First-principles data

Task: estimate the r2SCAN+D3(BJ) result for a Nb$_{\mathrm{Al}}$ center in Ti$_{3}$AlC (#221) (x_Nb = 14.3%).
Answer: density of electronic states g(E) within roughly 0.4 eV on either side of the Fermi level 0.585 states/eV per atom

Q: What does r²SCAN give for Zr$_{2}$AuGe$_{2}$ (#127)?
A: The density of electronic states g(E) within roughly 0.4 eV on either side of the Fermi level is 0.391 states/eV per atom.

Task: estimate the vdW-DF2 result for a neutral Pd vacancy (site 2 of 2) in Pd3AuTe8 (C2/m) (36-atom cell).
Answer: density of electronic states g(E) within roughly 0.4 eV on either side of the Fermi level 0.520 states/eV per atom

Task: estimate the r2SCAN+D3(BJ)-ATM result for C54-TiSi$_{2}$.
Answer: density of electronic states g(E) within roughly 0.4 eV on either side of the Fermi level 0.333 states/eV per atom